CaPt3PdB [P6/mmm], In substituting for Pd, 1 in 6 by PBEsol (remark: doubtful) → substitution energy -1.15 eV
tetragonal intermetallic Ca2La2Ru [P4/mmm], neutral Ca_La, 30-atom host supercell, chemical potentials taken from the elemental phases by r2SCAN+SOC (remark: doubtful: it includes the strain energy of another functional's geometry) → formation energy 0.21 eV
monoclinic Sn2Ge7Si7 [Pm], Pb_Sn (next to 3 Ge and 1 Si), 1 of 4 replaced by HSE06 → theoretical widest gap near the Fermi level 0.316 eV, theoretical gap between filled and empty levels 0.316 eV
Ta4Cr, (100) film, about 7 Å thick ({210} on the underlying cubic axes), with Nb for the outermost Ta by PBEsol → work function 3.95 eV
BaCdSeSO8 [P1] by MACE-MPA-0 (machine-learned potential) → volume 14.9 Å³ per atom
hexagonal yttrium indium oxide (Y3InO) [P6_3/mmc] by PBEsol → density of states within about 0.4 eV of the Fermi level 0.825 states/eV per atom, shear modulus (Hill average) 48.49 GPa, Young's modulus (Hill average) 119.8 GPa, elastic constant C11 142.8 GPa, elastic constant C12 42.88 GPa, elastic constant C13 39.08 GPa
orthorhombic intermetallic SrAgIn2 [Cmcm] by r²SCAN → lattice constant a 4.816 Å, lattice constant b 11.27 Å, lattice constant c 7.661 Å
intermetallic Mg3La3PdIn2, (10-10)-oriented slab, with a thickness of about 13 Å, orientation given in the ordered crystal's own axes by PBEsol → density of states within about 0.2 eV of the Fermi level 1.141 states/eV per atom
L21 ScCu2Al, (110) surface plane, t_film = 4.3 Å by SOGGA → density of states within about 0.2 eV of the Fermi level 0.503 states/eV per atom
BaGaAl [P4/nmm], (100) surface, 8.9 Å film by PBEsol+D3(BJ) → work function 2.80 eV
monoclinic intermetallic Zr6NbAu [C2/m], In_Au, 1 of 4 replaced by BEEF-vdW → density of states within about 0.4 eV of the Fermi level 1.283 states/eV per atom
tetragonal intermetallic Mg2Rh [I4/mcm], Li_Mg, 1 of 16 replaced by optB88-vdW (remark: doubtful: it includes the strain energy of another functional's geometry) → substitution energy 0.60 eV